First-principles data

[PET-OMAD-S (machine-learned potential)] SnGeCSi5 in P222 (remark: doubtful: the cell and its end members may not have kept one structure): enthalpy of mixing ΔH_mix from the P-42m end members SnGe2Si5 and SnC2Si5 = 51.37 meV atom⁻¹